DFT results

formula & symmetry & functional & calculated smallest direct gap [eV] \\
\hline
Al3Ga3P2As4 & P3m1, #156 & TPSSh & 1.758 \\
Ga2SeS & R3m, #160 & r²SCAN+D4 & 1.770 \\